At the harmonic transition-state theory on rev-vdW-DF2 level, the reaction Rh(acac)* + H* → Rh* + Hacac* on Rh(111) (Hacac: acetylacetone (enol), acac: acetylacetonate) (remark: this method missed its lab check on barriers; the saddle is only one stage's, and another may be higher; DFT didn't follow the whole path) shows a log10 of the forward rate constant in s⁻¹ (200 °C, per site at unit coverages) of 1.5, a log10 of the forward rate constant in s⁻¹ (300 °C, per site at unit coverages) of 3.5, a log10 of the forward rate constant in s⁻¹ (400 °C, per site at unit coverages) of 4.9 and a log10 of the backward rate constant in s⁻¹ (300 °C, per site at unit coverages) of 8.1.
According to r²SCAN, an O atom (bonded to 1 In, 1 Ga and 1 Zn; 3.22 Å from the defect) at an O vacancy holding two H (charge 0; as two H on metals; the missing O was bonded to 2 In and 1 Ga; nearest metals Ga at 1.7 Å, In at 2.0 Å, In at 2.4 Å, Ga at 3.3 Å and Zn at 3.8 Å) in low-density amorphous InGaZnO4 (4.75 g/cm³) (remark: such values missed their lab check; a learned potential made the glass) has a quadrupole coupling C_Q of ¹⁷O of 4.68 MHz and a field-gradient asymmetry η of 0.82.
According to r²SCAN+rVV10, a wurtzite-phase GaN (0001) layer between two grounded C-terminated TaC (111) contacts (8-cation-layer monodomain film, rock-salt TaC electrodes strained to match it) (remark: not checked against measurements; an interface reacted) has an out-of-plane electric field in the film (negative if it opposes the polarization) of 5.0 MV/cm.
At the rev-vdW-DF2 level, acetone adsorbed on bare Co(0001) (intact molecule, surface coverage 1.19 nm^-2) (remark: the same calculation in r2SCAN+rVV10 missed its lab check) shows an adsorption energy (negative if bound) of -0.90 eV.
At the HSE06 ΔSCF on r²SCAN geometries level, the O atom (of those within 4 Å) whose 1s level changes most at interstitial H (charge -1) in amorphous In-Ga-Zn oxide (In:Ga:Zn = 3:2:1) (remark: not checked against measurements; a learned potential made the glass; without the cell's charged background, about 0.2 eV higher per unit of positive charge; some sites aren't minima in HSE06; some sites include a lasting rearrangement of the glass; most sites probably have a lower form) shows a core-level O 1s binding-energy shift (relative to its element's mean in the defect-free film, mean over 7 sites) of -0.15 eV, a core-level O 1s binding-energy shift (relative to its element's mean in the defect-free film, lowest of 7 sites) of -0.88 eV and a core-level O 1s binding-energy shift (relative to its element's mean in the defect-free film, highest of 7 sites) of 0.79 eV.
According to LC-ωPBE-D3(BJ)/SMD//B3LYP-D4, the aqueous cleavage of the Si-O bond of SiF3-OAs(OH)2 (a cluster model of arsenic-doped oxide) by HF (3 further explicit waters, etchant at 1 mol/L, associative path) (remark: this method missed its lab check) has a Gibbs energy barrier at 25 °C (largest rise from the reactants or any minimum reached first) of 45.4 kJ/mol and a log10 of the Eyring rate per bond in s⁻¹ (25 °C, 1 mol/L of etchant) of 4.8.
At the r²SCAN level, B1 ScSe (r2SCAN-optimized geometry) (remark: the lattice has imaginary phonons at 295 K in one or more functionals) shows a ballistic conductance per area (across the (001) plane) of 0.712 ×10¹⁵ S/m², a ballistic conductance per area (across the (110) plane) of 0.793 ×10¹⁵ S/m² and a ballistic conductance per area (across the (111) plane) of 0.831 ×10¹⁵ S/m².
At the RPBE//r²SCAN+rVV10 level, the reaction MoOCl4 → MoOCl3* + Cl* (dissociative adsorption) on clean Ru(0001) (lateral cell area of 1.01 nm²) (remark: not checked against measurements; other bonds change too) shows a reaction energy (from the separated reactants to the product) of -2.80 eV.
According to RPBE on rescaled r²SCAN geometries, an unsupported Ø 0.57 nm nanowire with [100] axial orientation, made of Ag (space group Fm-3m) (6 atoms per unit cell, T = 300 K, transport along the wire axis) (remark: not checked against measurements; very sensitive to the Fermi level) has a ballistic conductance of 2.25 G₀, a ballistic conductance per cross-sectional area of 0.656 ×10¹⁵ S/m², a ratio to the bulk's ballistic conductance per area of 0.798 and a ratio to the bulk's conductivity (at the same constant relaxation time) of 0.619.
According to ωB97M-V//ωB97X-D3(BJ), the gas-phase reaction Hf(CH3O)(MeCp)2(CH3) + HOSiH2OSiH2OH → Hf(OSiH2OSiH2OH)(CH3O)(MeCp)(CH3) + MeCpH (second reactant: a molecular model of a pair of neighbouring silanols; surface modeled: silica; MeCpH: 1-methylcyclopentadiene) (remark: not checked against measurements; the new group bends back onto the metal, which a surface may not allow) has a reaction enthalpy at 298 K of -43.4 kJ/mol, a Gibbs energy of reaction at 100 °C and 1 bar of -41.2 kJ/mol, a Gibbs energy of reaction at 200 °C and 1 bar of -40.3 kJ/mol, a Gibbs energy of reaction at 300 °C and 1 bar of -39.3 kJ/mol and a Gibbs energy of reaction at 400 °C and 1 bar of -38.2 kJ/mol.
At the rev-vdW-DF2//r²SCAN+rVV10 level, the reaction HfBr* + 3 F* → Hf vacancy + HfF3Br(g) at a top Hf atom (originally bonded to 6 F) on (100) surface of HfF4 (A = 1.52 nm² per surface cell) (remark: not checked against measurements) shows a desorption energy of the etch product of 2.64 eV.
At the PBE0-D3(BJ)//ωB97X-D3(BJ) level, the gas-phase dissociative ionization e⁻ + nPrOH → CH2CH2OH⁺ (rearranged) + CH3 + 2 e⁻ (parent molecule: 1-propanol) shows a thermochemical threshold energy at 0 K of 10.10 eV.
At the HISS level, a regular O atom near the interface of amorphous Al2O3 on β-Ga2O3(-201) (2.6 Å into the amorphous Al2O3 from interface 2, total charge +1, reaction: O-H → H on another O, sought towards the channel's middle) (remark: one path at one site in one model; the products have a lower arrangement; not checked against measurements) shows a reverse barrier of 0.74 eV and a reaction energy (final less initial state) of -0.55 eV.
According to transition-state theory on HSE06-D3(BJ)//r²SCAN+rVV10, the reaction Ru(EtCp)* + H2 → RuH(EtCp)* + H* (with that H on an atom that held the fragment) on methylated amorphous SiO2 (a model of SiOCH), with 2.8 Si-CH3 and 1.4 OH per nm², carrying the product of O-H* + Ru(EtCp)(dmpd) → O-Ru(EtCp)* + Hdmpd (A = 1.45 nm², P = 10 Pa) (remark: not checked against measurements; one patch of a glass that a learned potential made; the precursor's own reaction is doubtful; the slab may have a lower form) has a Arrhenius activation energy of the reaction from the adsorbed state (250 °C) of 0.88 eV, a log10 of the rate constant of the reaction from the adsorbed state in s⁻¹ (250 °C) of 4.7, a log10 of the reverse rate constant in s⁻¹ (250 °C) of 12.8 and a log10 of the forward rate per site in s⁻¹, ignoring the reverse reaction (250 °C) of -1.2.
At the LAK level, beta-SrSi2 (r2SCAN-optimized geometry) shows a ballistic conductance per area (across the (001) plane) of 0.212 ×10¹⁵ S/m², a ballistic conductance per area (across the (100) plane) of 0.312 ×10¹⁵ S/m², a ballistic conductance per area (across the (110) plane) of 0.349 ×10¹⁵ S/m², a ballistic conductance per area (across the (101) plane) of 0.306 ×10¹⁵ S/m² and a ballistic conductance per area (across the (111) plane) of 0.345 ×10¹⁵ S/m².
At the r²SCAN level, Mo(Nb) Σ3 (112)/[1-10] symmetric tilt grain boundary, bcc Mo host with Nb at the boundary (Γ = 1/0.73 atoms/nm²) (remark: only its sign was checked against measurements) shows a Rice-Wang change in the work of separation per solute atom (negative if embrittling) (solute at its most stable site on either fracture surface) of -0.15 eV and a change in the work of separation per area (solute at its most stable site on either fracture surface) of -0.03 J/m².
According to HSE06 on r²SCAN geometries, an In atom (bonded to 5 O; 2.53 Å from the defect) at interstitial H (charge +1; as a hydroxyl; nearest metals Zn at 2.4 Å, In at 2.5 Å, Ga at 2.6 Å, Ga at 2.9 Å and In at 2.9 Å) in amorphous oxide with a metal composition of In:Ga:Zn = 3:1:2 (remark: such values missed their lab check, which had only other elements; a learned potential made the glass; includes a lasting rearrangement of the glass) has a quadrupole coupling C_Q of ¹¹⁵In of 80 MHz.
According to rev-vdW-DF2//r²SCAN+rVV10, the reaction O-Sn(NMe2)3* + H2O → O-Sn(NMe2)2(OH)* + HNMe2 (co-reactant's ligand exchange; following O-H* + Sn(NMe2)4 → O-Sn(NMe2)3* + HNMe2; the grafted Sn is bonded to one O and one OH of the surface) on hydroxylated rutile-phase SnO2(110) bearing 4.7 terminal and 4.7 bridging OH groups per nm² (lateral cell area of 1.29 nm²) (remark: r2SCAN+rVV10 missed its lab check on barriers; a barrierless path may exist; a lower path may exist; sensitive to the slab's thickness) has an activation barrier (from the adsorbed state) of 0.94 eV, a transition-state energy (relative to the separated reactants) of 0.18 eV and a reverse barrier (from the adsorbed products) of 0.46 eV.
According to r²SCAN with a full core hole, an O atom (neighbours In at 2.16 Å (which has 5 O), In at 2.27 Å (5 O), In at 2.29 Å (6 O), In at 2.38 Å (6 O); 2.02 Å from the defect) at an O vacancy (charge +2; the missing O was bonded to 3 In and 1 Ga; nearest metals In at 2.0 Å, In at 2.4 Å, In at 2.7 Å, Ga at 2.9 Å and In at 3.2 Å) in amorphous In-Ga-Zn oxide (In:Ga:Zn = 4:2:3) (remark: such values missed their lab check; a learned potential made the glass) has a shift of the onset of the O K-edge absorption (relative to the same atom without the defect) of -0.24 eV and a shift of the centroid of the O K-edge absorption (relative to the same atom without the defect) of -0.38 eV.
According to r²SCAN+rVV10 on rescaled r²SCAN geometries, C trapped at a vacancy of Ti in TiSi (space group Pnma) (C next to 2 Si and 3 Ti, including the vacancy's formation, C taken from diamond, removed Ti referred to the pure element) (remark: not checked against measurements) has a solution energy (without zero-point energy) of 4.67 eV.
At the r²SCAN+rVV10 level, the reaction benzotriazole → C6H4N3* + H* (by C-H scission) on bare Cu(111) (0.88 nm² cell) shows a Bader charge of the reacting C atom at the transition state of -0.17 e and a Bader charge of the reacting H atom at the transition state of -0.08 e.
At the HSE level, the O-site N dopant in a-In2O3 (on the site of a host O formerly bound to In (2.17 Å), In (2.18 Å), In (2.29 Å) and In (2.37 Å)) (remark: a learned potential made the glass; not checked against measurements, and a related check on crystals missed; the RPA puts such levels lower in energy; one site in one model) shows a transition level below conduction band (+1/-1) of -0.20 eV.
At the HSE level, iron in an interstitial position (Fe_i) in c-Si (remark: a lower state may be missing; this method missed its lab check) shows a highest stable charge of 1 e and a lowest stable charge of 0.00 e.
At the PBE0-D3(BJ)//ωB97X-D3(BJ) level, the gas-phase dissociative electron attachment e⁻ + Zr(NH2)2(NMe2) → Zr(NH2)(NMe2)⁻ + NH2 (remark: not checked against measurements) shows a thermochemical threshold energy at 0 K of 4.01 eV.
According to CCSD(T)//ωB97X-D3(BJ), the gas-phase electron–RuOCl3 collision process yielding the RuOCl2⁺ fragment ion, a neutral Cl atom and 2 free electrons (remark: not checked against measurements; some of this molecule's thresholds have a large triples correction) has a thermochemical threshold energy at 0 K of 11.99 eV.
According to r²SCAN on HSE06 geometries, zirconium on the hafnium site (ZrHf) in m-HfO2 (charge state -1, total spin 1/2, approximate point group C1) has a net spin on all the Hf atoms of 0.30 electrons, a net spin on all the O atoms of 0.32 electrons and a net spin on all the Zr atoms of 0.38 electrons.
According to scalar-relativistic r²SCAN, an isolated neutral Ti–Lu atom pair (lowest electronic state identified) has a highest occupied orbital energy (2.2 Å apart) of -3.33 eV.
According to HSE06 on r²SCAN geometries, an In atom (with a share of the trapped electrons; neighbours O at 2.13, 2.13 and 2.26 Å; nearest metal Zn at 2.71 Å; 2.75 Å from the defect) at interstitial H (charge -1; as a hydroxyl; nearest metals In at 2.5 Å, In at 2.6 Å, In at 2.8 Å, Zn at 2.8 Å and Ga at 3.0 Å) in amorphous oxide with a metal composition of In:Ga:Zn = 1:1:2 (remark: such values missed their lab check, which had only other elements; a learned potential made the glass; metals trap two of the electrons, and in HSE06 such forms are almost never as stable as charge +1; includes a lasting rearrangement of the glass) has a quadrupole coupling C_Q of ¹¹⁵In of -438 MHz and a field-gradient asymmetry η of 0.53.
At the DD-RSH-CAM level, gold on the silicon site (AuSi) in beta-Si3N4 shows a distance from the Au atom to its nearest neighbour, N (charge +3) of 1.95 Å, a displacement of the Au atom from the lattice site (charge +3) of 0.48 Å, a distance from the Au atom to its nearest neighbour, N (charge +1) of 1.94 Å, a displacement of the Au atom from the lattice site (charge +1) of 0.36 Å, a distance from the Au atom to its nearest neighbour, N (charge 0) of 1.95 Å and a displacement of the Au atom from the lattice site (charge 0) of 0.16 Å.
According to rev-vdW-DF2, iodine transfer from adsorbed SiI3CH3 to the Si-terminated (10-11) surface of hexagonal MoSi2 to form adsorbed SiI2CH3 (remark: not checked against measurements; the surface itself rearranges) has a reaction energy (each species adsorbed separately) of -1.30 eV.
According to scalar-relativistic CCSD(T), an isolated neutral V–I atom pair (most stable electronic state found, E = 0 for the dissociated atoms) (remark: not checked against measurements) has an interaction energy (0.9 Å apart) of 267.3 eV, an interaction energy (1 Å apart) of 178.3 eV, an interaction energy (1.1 Å apart) of 117.9 eV, an interaction energy (1.2 Å apart) of 77.71 eV, an interaction energy (1.3 Å apart) of 52.11 eV and an interaction energy (1.4 Å apart) of 34.78 eV.
According to PBEsol on r²SCAN+rVV10 geometries, a free-standing (112) slab of tetragonal (P42/nmc) Hf0.5Zr0.5O2 with 8 cation layers (bare slab biaxially strained by +3%, Hf and Zr on alternating cation planes, indices based on a 3.6 × 3.6 × 5.2 Å unit cell) (remark: not checked against measurements) has an energy of the equally strained crystal that it was cut from relative to the bulk monoclinic (P21/c) phase without strain of 152.9 meV per cation.